Calculated properties

KOs(PO$_{4}$)$_{2}$ [R$\bar{3}$] / DFT (r2SCAN) / cohesion energy calculated with SO coupling: 5.18 eV atom⁻¹
NaOs(PO$_{4}$)$_{2}$ [C2/m] / DFT (r2SCAN) / cohesion energy calculated with SO coupling: 5.16 eV atom⁻¹
Na$_{3}$OsO$_{5}$ [P3$_{1}$21] / DFT (r2SCAN) / cohesion energy calculated with SO coupling: 4.36 eV atom⁻¹
Ir(SH)S [R3m] / r²SCAN+rVV10 / cohesion energy calculated with SO coupling: 4.17 eV atom⁻¹
K$_{4}$IrO$_{4}$ [C2/m] / DFT (r2SCAN) / cohesion energy calculated with SO coupling: 3.75 eV atom⁻¹
C$_{6}$H$_{8}$Cl$_{2}$N$_{2}$Pt [P2/c] / r²SCAN+rVV10 / cohesion energy calculated with SO coupling: 4.58 eV atom⁻¹
Na$_{4}$WO$_{5}$ [P$\bar{1}$] / DFT (r2SCAN) / cohesion energy calculated with SO coupling: 4.78 eV atom⁻¹
PtTiO$_{4}$ [I4$_{1}$md] / DFT (r2SCAN) / cohesion energy calculated with SO coupling: 5.50 eV atom⁻¹
CaHf$_{4}$N$_{6}$ [Cmcm] / DFT (r2SCAN) / cohesion energy calculated with SO coupling: 6.85 eV atom⁻¹
K$_{2}$PtS$_{15}$ [Cc] / r²SCAN+rVV10 / cohesion energy calculated with SO coupling: 3.30 eV atom⁻¹
C$_{15}$H$_{13}$Cl$_{2}$N$_{3}$O$_{5}$Pt [P$\bar{1}$] / r²SCAN+rVV10 / cohesion energy calculated with SO coupling: 4.84 eV atom⁻¹
NaLiHfO$_{3}$ [C2/c] / DFT (r2SCAN) / cohesion energy calculated with SO coupling: 5.77 eV atom⁻¹